When migration of the sulfur interstitial in Hf2 S1 (P6_3/mmc, No. 194) (path: the easiest that leads in all three directions) is calculated with r²SCAN on a learned potential's paths, the 3D migration barrier is 4.18 eV.

When As migration by the interstitial mechanism in Sr5Sn2As6 (Pbam) (path: the easiest that leads in all three directions) is calculated with r²SCAN+rVV10 on a learned potential's paths, the 3D migration barrier is 1.54 eV.

We ran r²SCAN+rVV10 on a learned potential's paths on migration of the aluminum interstitial in Al1 In1 Sb2 (P-4m2, No. 115) (ion charge: 3, path: the easiest that leads in all three directions) and found that its 3D migration barrier is 0.76 eV.

We ran r²SCAN on a learned potential's paths on migration of the boron vacancy in FeB-type MnB (Pnma, No. 62) (path: the easiest that leads in all three directions) and found that its 3D migration barrier is 3.40 eV.

We ran r²SCAN on a learned potential's paths on migration of the copper vacancy in blossite (Cu2V2O7) (ion charge: 2, path: the easiest that leads in all three directions) and found that its 3D migration barrier is 1.14 eV.

We ran r²SCAN+rVV10 on a learned potential's paths on Te migration by the interstitial mechanism in α-As2Te3 (C2/m) (path: the easiest that leads in all three directions) and found that its 3D migration barrier is 1.45 eV.

We ran r²SCAN on a learned potential's paths on Al migration by the vacancy mechanism in Al2(CN2)3 (R-3c) (charge: 3, path: the easiest that leads in all three directions) and found that its 3D migration barrier is 5.28 eV.

We ran r²SCAN on a learned potential's paths on migration of the barium interstitial in Ba1 Ge4 O9 (P321, No. 150) (ion charge: 2, path: the easiest that leads in all three directions) and found that its 3D migration barrier is 3.31 eV.